Relaxed structures from a DFT study of the reaction O-SiHCl2* + H2 → O-SiH2Cl* + HCl (co-reactant's ligand exchange; following O-H* + SiHCl3 → O-SiHCl2* + HCl; the grafted Si is bonded to one O of the surface) on α-cristobalite SiO2(101) with 4.9 single silanols per nm²

They can include metastable forms, forms that only their symmetry keeps from distorting, and reference structures, such as a clean host or a free molecule. Many lattices were held, and may come from another functional. Learned potentials proposed many of the starting structures, and made any amorphous part.

A slab (2 Cl, 16 H, 64 O and 33 Si atoms), relaxed in r2SCAN+rVV10 with the first 40 atoms held:
115
Lattice="12.8567 0 0 -2.0524 12.6918 0 0 0 27.5" pbc="T T F"
H 7.08 2.814 6
H 3.353 5.987 6
H -0.375 9.16 6
H 8.755 12.333 6
H 1.73 0.184 6.474
H 10.859 3.357 6.474
H 7.132 6.53 6.474
H 3.405 9.703 6.474
O 5.86 1.102 7.332
O 2.133 4.275 7.332
O 11.262 7.448 7.332
O 7.535 10.621 7.332
Si 6.589 2.542 7.355
Si 2.862 5.715 7.355
Si -0.866 8.888 7.355
Si 8.264 12.061 7.355
Si 2.254 0.294 7.843
O 9.266 0.518 7.774
Si 11.383 3.467 7.843
O 5.539 3.691 7.774
Si 7.656 6.64 7.843
O 1.812 6.864 7.774
Si 3.929 9.813 7.843
O 10.942 10.037 7.774
O 0 2.816 7.898
O 9.129 5.989 7.898
O 5.402 9.162 7.898
O 1.675 12.335 7.898
Si 5.232 0.017 8.345
O 2.383 1.84 8.29
Si 1.505 3.19 8.345
O 11.512 5.013 8.29
Si 10.634 6.363 8.345
O 7.785 8.186 8.29
Si 6.907 9.536 8.345
O 4.058 11.358 8.29
O 7.806 2.577 8.414
O 4.078 5.75 8.414
O 0.351 8.923 8.414
O 9.48 12.096 8.414
Si 9.109 1.721 8.85
O 10.409 2.678 8.865
Si 5.378 4.891 8.853
O 6.679 5.849 8.865
Si 1.65 8.066 8.855
O 2.954 9.021 8.867
Si 10.776 11.237 8.85
O -0.773 12.189 8.868
O 5.249 0.636 9.838
O 1.535 3.838 9.821
O 10.67 7.017 9.817
O 6.911 10.169 9.831
O 5.195 4.294 10.344
O 10.535 10.66 10.339
O 8.942 1.151 10.352
O 1.455 7.498 10.357
O 0.127 2.141 11.237
O 9.193 5.357 11.205
Si 4.594 0.408 11.293
Si 0.875 3.577 11.264
Si 9.99 6.767 11.252
O 5.463 8.54 11.297
Si 6.269 9.942 11.292
O 1.741 11.693 11.29
O 3.591 1.628 11.629
O -0.166 4.765 11.599
O 8.974 7.972 11.591
O 5.276 11.171 11.638
Si 9.442 1.393 11.874
Si 5.683 4.524 11.873
Si 1.933 7.683 11.896
Si 11.059 10.839 11.859
O -0.331 10.187 12.002
O 10.902 0.763 12.137
O 7.157 3.913 12.124
O 3.405 7.068 12.12
O 9.564 2.961 12.236
O 5.8 6.095 12.213
O 2.037 9.244 12.312
O -1.646 12.4 12.251
O 5.766 0.43 12.413
Si 12.459 1.102 12.376
O 2.038 3.624 12.387
Si 8.699 4.319 12.353
O 11.146 6.766 12.384
Si 4.946 7.455 12.395
O 7.447 9.963 12.398
Si 1.184 10.614 12.365
Si -0.395 5.894 12.741
O 8.374 0.646 12.83
Si 3.358 2.767 12.762
O 4.639 3.751 12.84
O 0.881 6.883 12.834
Si 8.753 9.08 12.755
O 10.033 10.067 12.845
Si 5.074 12.32 12.752
O -0.153 1.777 13.839
O 8.924 5.016 13.811
O 1.32 11.335 13.816
O 5.123 8.046 13.892
H 9.832 4.974 14.149
H 0.76 1.741 14.165
O 2.983 2.089 14.192
O -0.762 5.18 14.16
H 6.027 8.177 14.206
O 8.414 8.345 14.166
O 4.922 11.618 14.207
H -0.363 4.321 14.342
H 8.715 7.434 14.275
H 3.54 1.371 14.518
H 1.545 10.789 14.578
Si 4.462 11.701 15.737
Cl 5.483 0.745 16.07
Cl 3.241 10.125 16.18
H 5.607 11.658 16.648

A slab (2 Cl, 18 H, 64 O and 33 Si atoms), relaxed in r2SCAN+rVV10 with the first 40 atoms held:
117
Lattice="12.8567 0 0 -2.0524 12.6918 0 0 0 27.5" pbc="T T F"
H 7.08 2.814 6
H 3.353 5.987 6
H -0.375 9.16 6
H 8.755 12.333 6
H 1.73 0.184 6.474
H 10.859 3.357 6.474
H 7.132 6.53 6.474
H 3.405 9.703 6.474
O 5.86 1.102 7.332
O 2.133 4.275 7.332
O 11.262 7.448 7.332
O 7.535 10.621 7.332
Si 6.589 2.542 7.355
Si 2.862 5.715 7.355
Si -0.866 8.888 7.355
Si 8.264 12.061 7.355
Si 2.254 0.294 7.843
O 9.266 0.518 7.774
Si 11.383 3.467 7.843
O 5.539 3.691 7.774
Si 7.656 6.64 7.843
O 1.812 6.864 7.774
Si 3.929 9.813 7.843
O 10.942 10.037 7.774
O 0 2.816 7.898
O 9.129 5.989 7.898
O 5.402 9.162 7.898
O 1.675 12.335 7.898
Si 5.232 0.017 8.345
O 2.383 1.84 8.29
Si 1.505 3.19 8.345
O 11.512 5.013 8.29
Si 10.634 6.363 8.345
O 7.785 8.186 8.29
Si 6.907 9.536 8.345
O 4.058 11.358 8.29
O 7.806 2.577 8.414
O 4.078 5.75 8.414
O 0.351 8.923 8.414
O 9.48 12.096 8.414
Si 9.107 1.72 8.849
Si 5.38 4.893 8.849
O 10.41 2.674 8.867
O 6.681 5.849 8.866
Si 1.65 8.065 8.858
O 2.954 9.02 8.866
Si 10.775 11.239 8.851
O -0.773 12.188 8.869
O 5.268 0.636 9.834
O 1.541 3.802 9.841
O 10.669 7.012 9.819
O 6.914 10.171 9.829
O 8.913 1.148 10.346
O 5.199 4.304 10.343
O 10.518 10.681 10.344
O 1.457 7.5 10.361
O 0.102 2.11 11.248
O 9.218 5.327 11.206
Si 4.6 0.391 11.277
Si 0.882 3.53 11.286
Si 9.998 6.746 11.257
O 5.463 8.533 11.281
Si 6.265 9.94 11.286
O 1.741 11.678 11.264
O 3.595 1.616 11.594
O -0.137 4.734 11.632
O 8.974 7.942 11.602
O 5.265 11.162 11.629
Si 9.413 1.361 11.871
Si 5.694 4.536 11.867
Si 1.932 7.688 11.903
Si 11.045 10.828 11.865
O -0.34 10.183 11.974
O 10.872 0.711 12.094
O 7.162 3.916 12.122
O 3.406 7.076 12.128
O 9.555 2.925 12.248
O 5.802 6.101 12.227
O 2.028 9.248 12.318
O -1.658 12.383 12.306
O 5.746 0.41 12.42
Si 12.414 1.073 12.376
O 2.026 3.516 12.437
Si 8.711 4.297 12.358
O 11.161 6.745 12.38
Si 4.949 7.466 12.396
O 7.445 9.948 12.39
Si 1.17 10.612 12.353
O 8.351 0.616 12.833
Si 3.401 2.728 12.757
O 4.646 3.754 12.826
Si -0.382 5.879 12.754
O 0.891 6.872 12.839
Si 8.742 9.059 12.757
O 10.028 10.041 12.844
Si 5.051 12.29 12.769
O -0.271 1.767 13.844
O 8.933 4.997 13.814
O 1.31 11.232 13.847
O 5.126 8.078 13.885
H 1.031 12.139 14.013
O 3.181 1.974 14.189
H 9.838 4.963 14.158
O -0.755 5.175 14.177
H 6.027 8.194 14.219
O 8.394 8.331 14.168
O 4.884 11.588 14.207
H 0.572 1.629 14.291
H -0.383 4.302 14.347
H 8.704 7.426 14.292
H 6.421 2.786 14.674
H 3.953 1.839 14.75
H 6.527 2.303 15.233
H 3.25 9.879 15.224
Si 4.148 10.993 15.506
Cl 3.076 12.508 16.394
Cl 5.587 10.39 16.807

A slab (2 Cl, 18 H, 64 O and 33 Si atoms), relaxed in r2SCAN+rVV10 with the first 40 atoms held:
117
Lattice="12.8567 0 0 -2.0524 12.6918 0 0 0 27.5" pbc="T T F"
H 7.08 2.814 6
H 3.353 5.987 6
H -0.375 9.16 6
H 8.755 12.333 6
H 1.73 0.184 6.474
H 10.859 3.357 6.474
H 7.132 6.53 6.474
H 3.405 9.703 6.474
O 5.86 1.102 7.332
O 2.133 4.275 7.332
O 11.262 7.448 7.332
O 7.535 10.621 7.332
Si 6.589 2.542 7.355
Si 2.862 5.715 7.355
Si -0.866 8.888 7.355
Si 8.264 12.061 7.355
Si 2.254 0.294 7.843
O 9.266 0.518 7.774
Si 11.383 3.467 7.843
O 5.539 3.691 7.774
Si 7.656 6.64 7.843
O 1.812 6.864 7.774
Si 3.929 9.813 7.843
O 10.942 10.037 7.774
O 0 2.816 7.898
O 9.129 5.989 7.898
O 5.402 9.162 7.898
O 1.675 12.335 7.898
Si 5.232 0.017 8.345
O 2.383 1.84 8.29
Si 1.505 3.19 8.345
O 11.512 5.013 8.29
Si 10.634 6.363 8.345
O 7.785 8.186 8.29
Si 6.907 9.536 8.345
O 4.058 11.358 8.29
O 7.806 2.577 8.414
O 4.078 5.75 8.414
O 0.351 8.923 8.414
O 9.48 12.096 8.414
Si 9.111 1.724 8.844
O 10.409 2.681 8.865
Si 5.378 4.891 8.852
O 6.679 5.849 8.865
Si 1.649 8.064 8.855
O 2.952 9.021 8.866
Si 10.775 11.236 8.852
O -0.773 12.188 8.867
O 1.53 3.839 9.818
O 10.673 7.024 9.814
O 6.91 10.168 9.832
O 5.247 0.614 9.855
O 8.949 1.147 10.34
O 5.199 4.289 10.341
O 1.453 7.48 10.349
O 10.529 10.662 10.341
O 0.129 2.136 11.24
O 9.181 5.377 11.194
Si 9.99 6.779 11.247
Si 4.591 0.38 11.314
Si 0.874 3.574 11.262
O 5.438 8.546 11.283
Si 6.258 9.94 11.289
O 1.74 11.666 11.307
O -0.172 4.757 11.603
O 8.978 7.986 11.585
O 5.285 11.182 11.646
O 3.603 1.611 11.662
Si 9.449 1.412 11.856
Si 5.693 4.524 11.866
Si 1.932 7.668 11.887
Si 11.049 10.838 11.864
O -0.348 10.174 12.005
O 10.898 0.766 12.136
O 7.166 3.911 12.119
O 3.403 7.047 12.113
O 9.588 2.982 12.198
O 5.81 6.097 12.196
Si 8.707 4.328 12.339
O 2.045 9.23 12.28
O -1.652 12.397 12.257
Si 12.457 1.101 12.38
O 2.047 3.624 12.372
O 11.143 6.764 12.382
Si 4.942 7.449 12.38
O 7.425 9.944 12.407
Si 1.166 10.582 12.376
O 5.738 0.368 12.469
Si -0.4 5.89 12.74
O 8.348 0.707 12.801
Si 3.365 2.776 12.769
O 4.654 3.752 12.838
O 0.881 6.873 12.829
Si 8.744 9.08 12.76
Si 5.095 12.327 12.769
O 10.015 10.075 12.85
O -0.162 1.777 13.844
O 8.936 5.009 13.804
O 5.129 8.039 13.878
O 1.18 11.203 13.873
H 9.847 4.971 14.136
H 0.746 1.735 14.18
O 2.974 2.156 14.218
O -0.772 5.178 14.159
H 6.039 8.11 14.196
O 8.401 8.326 14.162
H -0.368 4.322 14.346
H 8.74 7.43 14.28
O 5.02 11.674 14.255
H 2.009 11.273 14.356
H 3.585 1.571 14.683
Cl 7.915 11.777 15.251
Si 5.946 11.35 15.555
H 5.814 9.932 15.922
H 5.765 0.331 16.34
Cl 4.488 0.189 16.402
H 5.487 12.233 16.655

A slab (2 Cl, 18 H, 64 O and 33 Si atoms), relaxed in r2SCAN+rVV10 with the first 40 atoms held:
117
Lattice="12.8567 0 0 -2.0524 12.6918 0 0 0 27.5" pbc="T T F"
H 7.08 2.814 6
H 3.353 5.987 6
H -0.375 9.16 6
H 8.755 12.333 6
H 1.73 0.184 6.474
H 10.859 3.357 6.474
H 7.132 6.53 6.474
H 3.405 9.703 6.474
O 5.86 1.102 7.332
O 2.133 4.275 7.332
O 11.262 7.448 7.332
O 7.535 10.621 7.332
Si 6.589 2.542 7.355
Si 2.862 5.715 7.355
Si -0.866 8.888 7.355
Si 8.264 12.061 7.355
Si 2.254 0.294 7.843
O 9.266 0.518 7.774
Si 11.383 3.467 7.843
O 5.539 3.691 7.774
Si 7.656 6.64 7.843
O 1.812 6.864 7.774
Si 3.929 9.813 7.843
O 10.942 10.037 7.774
O 0 2.816 7.898
O 9.129 5.989 7.898
O 5.402 9.162 7.898
O 1.675 12.335 7.898
Si 5.232 0.017 8.345
O 2.383 1.84 8.29
Si 1.505 3.19 8.345
O 11.512 5.013 8.29
Si 10.634 6.363 8.345
O 7.785 8.186 8.29
Si 6.907 9.536 8.345
O 4.058 11.358 8.29
O 7.806 2.577 8.414
O 4.078 5.75 8.414
O 0.351 8.923 8.414
O 9.48 12.096 8.414
Si 9.108 1.722 8.85
O 10.409 2.677 8.865
Si 5.377 4.89 8.853
O 6.679 5.848 8.865
Si 1.651 8.066 8.858
O 2.955 9.02 8.866
Si 10.777 11.238 8.852
O -0.773 12.189 8.867
O 5.259 0.638 9.833
O 1.535 3.835 9.822
O 10.665 7.014 9.819
O 6.912 10.168 9.831
O 5.186 4.295 10.344
O 10.54 10.669 10.345
O 8.932 1.154 10.352
O 1.456 7.515 10.367
O 0.108 2.145 11.23
O 9.175 5.357 11.204
Si 4.587 0.396 11.276
Si 0.869 3.576 11.263
Si 9.978 6.764 11.251
O 5.45 8.535 11.283
Si 6.253 9.941 11.284
O 1.735 11.679 11.26
O 3.573 1.612 11.595
O -0.166 4.77 11.594
O 8.965 7.975 11.584
O 5.258 11.17 11.62
Si 9.419 1.393 11.879
Si 5.66 4.516 11.879
Si 1.918 7.698 11.912
Si 11.045 10.854 11.873
O -0.342 10.215 12.036
O 10.882 0.77 12.143
O 7.137 3.914 12.129
O 3.39 7.089 12.149
O 9.539 2.961 12.244
O 5.771 6.086 12.226
O 2.02 9.256 12.343
O -1.669 12.414 12.272
O 5.745 0.42 12.409
Si 12.436 1.119 12.379
O 2.028 3.606 12.392
Si 8.678 4.322 12.356
O 11.132 6.76 12.386
Si 4.939 7.461 12.395
O 7.425 9.959 12.401
Si 1.179 10.634 12.373
Si 3.345 2.731 12.746
Si -0.406 5.891 12.742
Si 8.736 9.079 12.749
Si 5.052 12.309 12.75
O 8.353 0.635 12.829
O 4.616 3.728 12.835
O 0.863 6.89 12.839
O 10.011 10.072 12.845
O -0.182 1.815 13.834
O 8.905 5.028 13.81
O 1.32 11.39 13.809
O 5.16 8.075 13.882
H 0.728 1.78 14.167
O 2.994 1.993 14.155
H 9.808 4.974 14.158
O -0.765 5.162 14.154
H 6.077 8.124 14.186
O 8.39 8.334 14.155
O 4.865 11.606 14.188
H 3.339 1.099 14.279
H -0.407 4.278 14.302
H 8.713 7.431 14.269
H 1.772 10.924 14.526
H 6.11 10.017 15.749
Si 5.023 10.991 15.655
Cl 3.258 10.07 16.155
Cl 5.353 12.486 16.989
H 9.524 3.653 21.11
H 9.906 3.1 21.427

A slab (2 Cl, 18 H, 64 O and 33 Si atoms), relaxed in r2SCAN+rVV10 with the first 40 atoms held:
117
Lattice="12.8567 0 0 -2.0524 12.6918 0 0 0 27.5" pbc="T T F"
H 7.08 2.814 6
H 3.353 5.987 6
H -0.375 9.16 6
H 8.755 12.333 6
H 1.73 0.184 6.474
H 10.859 3.357 6.474
H 7.132 6.53 6.474
H 3.405 9.703 6.474
O 5.86 1.102 7.332
O 2.133 4.275 7.332
O 11.262 7.448 7.332
O 7.535 10.621 7.332
Si 6.589 2.542 7.355
Si 2.862 5.715 7.355
Si -0.866 8.888 7.355
Si 8.264 12.061 7.355
Si 2.254 0.294 7.843
O 9.266 0.518 7.774
Si 11.383 3.467 7.843
O 5.539 3.691 7.774
Si 7.656 6.64 7.843
O 1.812 6.864 7.774
Si 3.929 9.813 7.843
O 10.942 10.037 7.774
O 0 2.816 7.898
O 9.129 5.989 7.898
O 5.402 9.162 7.898
O 1.675 12.335 7.898
Si 5.232 0.017 8.345
O 2.383 1.84 8.29
Si 1.505 3.19 8.345
O 11.512 5.013 8.29
Si 10.634 6.363 8.345
O 7.785 8.186 8.29
Si 6.907 9.536 8.345
O 4.058 11.358 8.29
O 7.806 2.577 8.414
O 4.078 5.75 8.414
O 0.351 8.923 8.414
O 9.48 12.096 8.414
Si 9.109 1.722 8.849
O 10.409 2.678 8.865
Si 5.378 4.891 8.853
O 6.679 5.848 8.865
Si 1.65 8.065 8.856
O 2.954 9.021 8.867
Si 10.776 11.237 8.851
O -0.773 12.189 8.868
O 5.25 0.635 9.838
O 1.535 3.839 9.82
O 10.67 7.016 9.817
O 6.911 10.169 9.831
O 5.194 4.294 10.344
O 10.534 10.661 10.339
O 8.94 1.152 10.351
O 1.456 7.499 10.358
O 0.128 2.138 11.23
O 9.191 5.357 11.205
Si 4.595 0.407 11.294
Si 0.875 3.576 11.262
Si 9.99 6.766 11.252
O 5.462 8.54 11.297
Si 6.268 9.942 11.292
O 1.743 11.69 11.292
O 3.591 1.625 11.629
O -0.169 4.762 11.599
O 8.975 7.972 11.59
O 5.276 11.172 11.638
Si 9.441 1.393 11.873
Si 5.681 4.523 11.874
Si 1.931 7.682 11.898
Si 11.058 10.84 11.86
O -0.331 10.188 12.002
O 10.902 0.764 12.133
O 7.155 3.912 12.122
O 3.404 7.069 12.124
O 9.563 2.961 12.236
O 5.799 6.094 12.214
O 2.034 9.242 12.317
O -1.647 12.4 12.253
O 5.766 0.429 12.415
Si 12.459 1.104 12.372
O 2.037 3.622 12.386
Si 8.696 4.319 12.353
O 11.146 6.763 12.385
Si 4.947 7.455 12.397
O 7.447 9.963 12.398
Si 1.184 10.613 12.367
Si -0.396 5.89 12.743
O 8.374 0.645 12.831
Si 3.357 2.765 12.761
O 4.638 3.749 12.84
O 0.88 6.879 12.835
Si 8.753 9.079 12.754
O 10.033 10.067 12.846
Si 5.074 12.319 12.753
O -0.156 1.785 13.832
O 8.92 5.016 13.811
O 1.317 11.336 13.817
O 5.126 8.046 13.894
H 0.755 1.75 14.162
O 2.98 2.084 14.19
H 9.825 4.966 14.157
O -0.761 5.174 14.16
H 6.031 8.173 14.207
O 8.414 8.342 14.165
O 4.926 11.616 14.206
H -0.37 4.31 14.338
H 8.715 7.431 14.272
H 3.529 1.355 14.507
H 1.537 10.789 14.581
Si 4.461 11.686 15.736
Cl 5.473 0.723 16.075
Cl 3.243 10.103 16.165
H 5.603 11.643 16.65
H 9.658 3.265 19.435
H 9.114 3.768 19.371

A slab (2 Cl, 18 H, 64 O and 33 Si atoms), relaxed in r2SCAN+rVV10 with the first 40 atoms held:
117
Lattice="12.8567 0 0 -2.0524 12.6918 0 0 0 27.5" pbc="T T F"
H 7.08 2.814 6
H 3.353 5.987 6
H -0.375 9.16 6
H 8.755 12.333 6
H 1.73 0.184 6.474
H 10.859 3.357 6.474
H 7.132 6.53 6.474
H 3.405 9.703 6.474
O 5.86 1.102 7.332
O 2.133 4.275 7.332
O 11.262 7.448 7.332
O 7.535 10.621 7.332
Si 6.589 2.542 7.355
Si 2.862 5.715 7.355
Si -0.866 8.888 7.355
Si 8.264 12.061 7.355
Si 2.254 0.294 7.843
O 9.266 0.518 7.774
Si 11.383 3.467 7.843
O 5.539 3.691 7.774
Si 7.656 6.64 7.843
O 1.812 6.864 7.774
Si 3.929 9.813 7.843
O 10.942 10.037 7.774
O 0 2.816 7.898
O 9.129 5.989 7.898
O 5.402 9.162 7.898
O 1.675 12.335 7.898
Si 5.232 0.017 8.345
O 2.383 1.84 8.29
Si 1.505 3.19 8.345
O 11.512 5.013 8.29
Si 10.634 6.363 8.345
O 7.785 8.186 8.29
Si 6.907 9.536 8.345
O 4.058 11.358 8.29
O 7.806 2.577 8.414
O 4.078 5.75 8.414
O 0.351 8.923 8.414
O 9.48 12.096 8.414
Si 9.108 1.721 8.851
O 10.409 2.677 8.865
Si 5.378 4.891 8.852
O 6.679 5.849 8.866
Si 1.651 8.066 8.857
O 2.954 9.021 8.867
Si 10.777 11.238 8.852
O -0.773 12.189 8.867
O 5.248 0.635 9.837
O 1.533 3.84 9.819
O 10.666 7.015 9.818
O 6.914 10.171 9.829
O 5.189 4.293 10.342
O 10.543 10.668 10.345
O 8.934 1.153 10.353
O 1.459 7.505 10.362
O 0.113 2.147 11.231
O 9.18 5.36 11.208
Si 4.585 0.404 11.288
Si 0.866 3.582 11.259
Si 9.981 6.768 11.252
O 5.444 8.543 11.275
Si 6.252 9.946 11.281
O 1.73 11.689 11.285
O 3.579 1.625 11.615
O -0.174 4.773 11.589
O 8.967 7.978 11.583
O 5.26 11.178 11.617
Si 9.424 1.393 11.879
Si 5.668 4.523 11.874
Si 1.923 7.692 11.905
Si 11.048 10.853 11.872
O -0.341 10.21 12.04
O 10.887 0.771 12.143
O 7.142 3.916 12.129
O 3.396 7.083 12.144
O 9.544 2.961 12.243
O 5.785 6.095 12.208
O 2.029 9.252 12.323
O -1.664 12.414 12.267
O 5.751 0.428 12.413
Si 12.443 1.119 12.378
O 2.028 3.627 12.383
Si 8.684 4.322 12.357
O 11.134 6.767 12.386
Si 4.944 7.462 12.385
O 7.422 9.96 12.399
Si 1.181 10.626 12.383
Si -0.405 5.894 12.739
Si 8.736 9.083 12.747
O 8.36 0.634 12.832
Si 3.344 2.759 12.751
O 4.621 3.748 12.836
O 0.868 6.888 12.835
O 10.01 10.077 12.843
Si 5.056 12.312 12.75
O -0.172 1.814 13.833
O 8.91 5.025 13.813
O 1.323 11.34 13.838
O 5.173 8.071 13.872
H 0.74 1.785 14.16
O 2.968 2.063 14.173
H 9.814 4.973 14.158
O -0.765 5.164 14.151
H 6.092 8.109 14.174
O 8.389 8.337 14.153
O 4.864 11.606 14.187
H -0.402 4.283 14.3
H 8.722 7.439 14.273
H 3.416 1.245 14.418
H 1.818 10.874 14.525
Si 5.067 10.933 15.624
H 6.191 9.997 15.666
Cl 3.341 9.944 16.12
H 3.772 0.229 16.392
H 4.407 0.619 16.363
Cl 5.38 12.389 17.009

A slab (2 Cl, 18 H, 64 O and 33 Si atoms), relaxed in r2SCAN+rVV10 with the first 40 atoms held:
117
Lattice="12.8567 0 0 -2.0524 12.6918 0 0 0 27.5" pbc="T T F"
H 7.08 2.814 6
H 3.353 5.987 6
H -0.375 9.16 6
H 8.755 12.333 6
H 1.73 0.184 6.474
H 10.859 3.357 6.474
H 7.132 6.53 6.474
H 3.405 9.703 6.474
O 5.86 1.102 7.332
O 2.133 4.275 7.332
O 11.262 7.448 7.332
O 7.535 10.621 7.332
Si 6.589 2.542 7.355
Si 2.862 5.715 7.355
Si -0.866 8.888 7.355
Si 8.264 12.061 7.355
Si 2.254 0.294 7.843
O 9.266 0.518 7.774
Si 11.383 3.467 7.843
O 5.539 3.691 7.774
Si 7.656 6.64 7.843
O 1.812 6.864 7.774
Si 3.929 9.813 7.843
O 10.942 10.037 7.774
O 0 2.816 7.898
O 9.129 5.989 7.898
O 5.402 9.162 7.898
O 1.675 12.335 7.898
Si 5.232 0.017 8.345
O 2.383 1.84 8.29
Si 1.505 3.19 8.345
O 11.512 5.013 8.29
Si 10.634 6.363 8.345
O 7.785 8.186 8.29
Si 6.907 9.536 8.345
O 4.058 11.358 8.29
O 7.806 2.577 8.414
O 4.078 5.75 8.414
O 0.351 8.923 8.414
O 9.48 12.096 8.414
Si 9.109 1.722 8.85
O 10.41 2.677 8.865
Si 5.378 4.892 8.854
O 6.68 5.849 8.866
Si 1.649 8.065 8.854
O 2.954 9.02 8.868
Si 10.777 11.237 8.85
O -0.773 12.189 8.868
O 5.252 0.634 9.839
O 1.537 3.838 9.82
O 10.676 7.016 9.817
O 6.912 10.161 9.836
O 5.195 4.301 10.347
O 10.54 10.659 10.338
O 8.941 1.151 10.352
O 1.437 7.496 10.351
O 0.134 2.134 11.233
O 9.198 5.351 11.198
Si 9.995 6.76 11.25
Si 4.604 0.401 11.296
Si 0.88 3.572 11.264
O 5.47 8.53 11.309
Si 6.278 9.93 11.302
O 1.757 11.682 11.293
O 3.596 1.616 11.635
O -0.165 4.756 11.604
O 8.979 7.965 11.587
O 5.287 11.159 11.656
Si 9.447 1.391 11.872
Si 5.684 4.522 11.878
Si 1.928 7.671 11.886
Si 11.069 10.837 11.857
O -0.32 10.185 11.998
O 10.907 0.76 12.13
O 7.16 3.911 12.12
O 3.399 7.043 12.077
O 9.568 2.958 12.238
O 5.799 6.089 12.236
Si 8.701 4.316 12.349
O 2.045 9.229 12.309
O -1.639 12.396 12.253
O 5.777 0.424 12.414
Si 12.465 1.098 12.372
O 2.045 3.617 12.386
O 11.149 6.757 12.384
Si 4.929 7.444 12.393
O 7.457 9.945 12.409
Si 1.197 10.602 12.365
Si -0.393 5.886 12.744
O 8.383 0.643 12.833
Si 3.362 2.758 12.763
O 4.645 3.74 12.842
O 0.884 6.874 12.834
Si 8.77 9.068 12.757
O 10.044 10.064 12.841
Si 5.084 12.316 12.76
O -0.153 1.776 13.835
O 8.924 5.02 13.805
O 1.333 11.317 13.819
O 5.033 8.036 13.895
H 9.83 4.977 14.148
H 0.758 1.739 14.164
O 2.982 2.083 14.194
O -0.76 5.174 14.164
H 8.715 7.394 14.242
O 8.474 8.326 14.173
O 4.933 11.628 14.222
H -0.366 4.313 14.345
H 5.909 8.188 14.27
H 3.537 1.363 14.52
H 1.57 10.771 14.577
Si 4.476 11.74 15.752
Cl 5.485 0.782 16.053
H 6.876 8.917 16.236
Cl 3.262 10.165 16.224
H 6.196 8.801 16.52
H 5.619 11.725 16.666

A slab (2 Cl, 16 H, 64 O and 33 Si atoms), relaxed in r2SCAN+rVV10 with the first 40 atoms held:
115
Lattice="12.8567 0 0 -2.0524 12.6918 0 0 0 27.5" pbc="T T F"
H 7.08 2.814 6
H 3.353 5.987 6
H -0.375 9.16 6
H 8.755 12.333 6
H 1.73 0.184 6.474
H 10.859 3.357 6.474
H 7.132 6.53 6.474
H 3.405 9.703 6.474
O 5.86 1.102 7.332
O 2.133 4.275 7.332
O 11.262 7.448 7.332
O 7.535 10.621 7.332
Si 6.589 2.542 7.355
Si 2.862 5.715 7.355
Si -0.866 8.888 7.355
Si 8.264 12.061 7.355
Si 2.254 0.294 7.843
O 9.266 0.518 7.774
Si 11.383 3.467 7.843
O 5.539 3.691 7.774
Si 7.656 6.64 7.843
O 1.812 6.864 7.774
Si 3.929 9.813 7.843
O 10.942 10.037 7.774
O 0 2.816 7.898
O 9.129 5.989 7.898
O 5.402 9.162 7.898
O 1.675 12.335 7.898
Si 5.232 0.017 8.345
O 2.383 1.84 8.29
Si 1.505 3.19 8.345
O 11.512 5.013 8.29
Si 10.634 6.363 8.345
O 7.785 8.186 8.29
Si 6.907 9.536 8.345
O 4.058 11.358 8.29
O 7.806 2.577 8.414
O 4.078 5.75 8.414
O 0.351 8.923 8.414
O 9.48 12.096 8.414
Si 10.775 11.237 8.849
Si 9.109 1.721 8.851
O 10.41 2.677 8.865
Si 5.379 4.892 8.853
O 6.68 5.849 8.865
Si 1.651 8.065 8.855
O 2.954 9.022 8.868
O -0.772 12.187 8.87
O 5.249 0.633 9.84
O 1.537 3.832 9.824
O 10.67 7.019 9.817
O 6.918 10.168 9.83
O 5.195 4.306 10.347
O 10.526 10.657 10.335
O 8.939 1.152 10.353
O 1.453 7.496 10.355
O 0.13 2.131 11.238
O 9.198 5.35 11.2
Si 4.602 0.408 11.299
Si 0.88 3.567 11.269
Si 9.99 6.762 11.251
O 5.456 8.545 11.293
Si 6.266 9.946 11.287
O 1.755 11.688 11.305
O 3.597 1.627 11.632
O -0.162 4.755 11.606
O 8.971 7.964 11.591
O 5.278 11.182 11.616
Si 9.438 1.389 11.877
Si 5.683 4.535 11.877
Si 1.928 7.681 11.894
Si 11.044 10.831 11.856
O -0.345 10.172 11.995
O 10.899 0.76 12.134
O 7.156 3.921 12.123
O 3.402 7.073 12.123
O 9.558 2.957 12.242
O 5.798 6.104 12.228
O 2.024 9.242 12.312
O -1.652 12.389 12.255
O 5.769 0.43 12.422
Si 12.456 1.095 12.376
O 2.038 3.607 12.399
Si 8.699 4.318 12.353
O 11.148 6.76 12.381
Si 4.943 7.466 12.398
O 7.44 9.958 12.398
Si 1.166 10.608 12.355
Si -0.396 5.888 12.743
O 8.374 0.638 12.833
Si 3.368 2.763 12.769
O 4.64 3.758 12.84
O 0.88 6.878 12.834
Si 8.743 9.07 12.756
O 10.025 10.057 12.846
Si 5.076 12.312 12.755
O -0.157 1.768 13.84
O 8.923 5.025 13.807
O 1.292 11.341 13.805
O 5.109 8.076 13.891
H 0.754 1.733 14.171
O 3.016 2.083 14.204
H 9.826 4.974 14.156
O -0.763 5.182 14.165
H 6.01 8.196 14.222
O 8.407 8.331 14.165
O 4.929 11.59 14.189
H 8.691 7.414 14.263
H -0.358 4.329 14.36
H 3.597 1.391 14.543
H 1.001 10.863 14.586
H 3.266 10.064 15.393
Si 4.195 11.183 15.553
Cl 5.204 0.111 16.266
Cl 5.605 10.678 16.92
